Calculated properties

formula, space group, case, functional, remark, result, measured
Sr2Ag5Zn5, P6mm, -, DFT-PBE, doubtful, density of states within about 0.4 eV of the Fermi energy 0.487 states/eV per atom, -
TlPbI3, Cmcm, "(1 1 0) surface plane, 4.4 Å film", HSE03, -, ionization energy 6.51 eV, -
Cs7K5In2As6, Pm, -, HSE06@PBE, -, calculated energy band gap 1.05 eV, -
Co, -, "(001) film, about 10 Å thick", DFT (LDA), -, work function φ 4.51 eV, -
AlFeBi2O6, "R3, rhombohedral", "neutral Al-on-Bi antisite defect (site 2 of 2), relative to the pure elements, supercell of 40 atoms", DFT-PBEsol, not the ground state, formation energy -2.20 eV, -
Cd8SSe4Te3, P3m1, "substitutional Au on the Cd site (AuCd) (site 7 of 8), 12.5% Au", DFT-PBE, -, lattice parameter a 4.431 Å; c-axis lattice parameter 29.24 Å; average nearest-neighbor distance at the 4-coordinate dopant site 2.674 Å; lattice volume change on a per-atom basis -1.874 %, -
Ge2BiSbTe5, Cm, "(010) surface, 6.1 Å film", PET-OMat-S (machine-learned potential), -, surface formation energy 0.05 J m-2, -
HfGa2-type TiAl2, -, "(0 0 1) surface plane, 12.1 Å film", SevenNet-l3i5 (machine-learned potential), -, surface formation energy 1.46 J m-2, -
Al2AsBi, P3m1, "(11-20) surface plane, 10.7 Å film", B3LYP, -, "calculated direct gap Eg,dir 1.813 eV", -
C49 TiSi2, Cmcm, "(0 0 1) surface plane, 5.3 Å film", DFT-PBEsol, -, work function φ 4.49 eV, TiSi2 (Fddd): work function 3.95 eV
ZnCdO2, P-4m2, -, WC, -, θD from elastic constants 249.7 K, -
Mg5ZnS2Se3Te, Pm, -, DFT-PBEsol, -, V/N 25.3 Å^3/atom, -
TiS2, I-42d, "(110) surface, 9.6 Å film", DFT-PBE, "doubtful: the cells may differ in a second way, such as a distortion that only some of them made, so their differences needn't come from the stated change", ionization energy 6.57 eV, -
tetragonal Fe2As, P4/nmm, "(100) surface, 7.3 Å film", DFT (LDA), doubtful: it includes the strain energy of another functional's geometry, surface formation energy 2.06 J m-2, -
Nb2WMo2, C2/m, "(1 1 0) surface plane, 8.5 Å film", DFT (LDA), -, density of states within about 0.2 eV of the Fermi energy 0.816 states/eV per atom, -
theta-Al2O3, C2/m, "(100) surface, 5.8 Å film", DFT-PBE, -, ionization energy 6.97 eV, -
SnSiGe2, R3m, -, DFT-PBE, doubtful, density of states within about 0.2 eV of the Fermi energy 0.046 states/eV per atom, -
Bi2Te3, -, "neutral Bi vacancy in a sheet, 35-atom cell", DFT-HSE06, -, total spin magnetic moment of the cell 1 μ_B; maximum local spin moment 0.233 μ_B, -
hexagonal NbSi2, -, -, DFT-PBE, -, density ρ 5.601 g cm⁻³; mean nearest-neighbour distance 2.589 Å; lattice parameter a 4.812 Å; c-axis lattice parameter 6.611 Å; mean separation ⟨d⟩ between niobium and its 10 closest neighbors 2.716 Å, "density 5.7 g/cm³ (X-ray), a = 4.795 Å (hexagonal)"
K2H4O2BrCl5, P1, -, DFT-PBEsol, -, mean separation ⟨d⟩ between chlorine and its 2 closest neighbors 2.249 Å, -
2H-MoTe2, P63/mmc, "2D form, 1 layer", rev-vdW-DF2, -, energy of cleavage 0.38 J m-2, -
YSc2N3, Immm, -, DFT-PBEsol, -, lowest q = 0 optical phonon frequency ν_opt (minus sign if imaginary) 161.4 1/cm, -
NaCl-type HfC, -, "(1 1 0) surface plane, 6.6 Å film", DFT-PBE, -, work function φ 3.31 eV, HfC (Fm-3m): work function 3.4 eV
Sc2In2AlN5, C2/m, "(1 0 0) surface plane, 4.6 Å film", PET-OMat-S (machine-learned potential), -, surface formation energy 2.14 J m-2, -